First-principles data

r2SCAN meta-GGA gives Li5ScCl8 (Cmmm) a shear modulus of 15 GPa and a Young's modulus of 37 GPa.
r2SCAN meta-GGA predicts that lead scandium oxide (PbSc2O2) (I4/mmm, tetragonal) has a shear modulus of 30.3 GPa and a Young's modulus of 80 GPa.
r2SCAN meta-GGA gives Ti2NbC3 (P-3m1) a shear modulus of 207 GPa and a Young's modulus of 498 GPa.
AMSET (on r²SCAN's bands) predicts that Cu3PSe3S (Cm, monoclinic) has a mobility of electrons in the cell of 463.5 cm²/(V s) and a mobility of holes in the cell of 143.5 cm²/(V s).
r2SCAN meta-GGA predicts that tetragonal Heusler Rh2MnSb has a bulk modulus of 183 GPa.
r²SCAN+DMFT at 600 K with a fixed double counting, paramagnetic predicts that niobium iron boride (Nb3Fe20B6) (Fm-3m, cubic) has a paramagnet's gap by DMFT of 0.0 eV, a largest instantaneous local moment along one axis by DMFT of 1.93 μB and a paramagnet's largest lasting local moment along one axis by DMFT of 0.81 μB.
r2SCAN meta-GGA gives tantalum beryllium boride (Ta4BeB3) (Pmm2, orthorhombic) a formation energy of -0.77 eV per atom.
r2SCAN meta-GGA gives the (5 0 1) face of titanium nickel silicide (Ti4Ni4Si7) (I4/mmm, tetragonal) (without spin polarization) a work function of 4.42 eV.